Computed values

InNi$_{2}$Sb (Pmn2$_{1}$); DFT-PBE; density of states within about 0.2 eV of the Fermi energy: 0.379 states/eV per atom